First-principles data

At the r²SCAN level, an O atom (bonded to 3 In and 1 Ga; 2.80 Å from the defect) at interstitial H (charge -1; as H on metal; nearest metals In at 1.7 Å, Ga at 1.9 Å, Ga at 2.9 Å, In at 3.4 Å and In at 3.5 Å) in glassy InGaZnO₄ (remark: not checked against measurements; a learned potential made the glass; usually not the lowest form at this charge; without the cell's charged background, about 0.2 eV higher per unit of positive charge; with the core hole its sign may differ) shows an initial-state ΔBE(O 1s) vs. the O mean in the defect-free film of 0.32 eV and a ΔE_B(O 1s, initial state) with respect to the same site in the defect-free cell of 0.12 eV.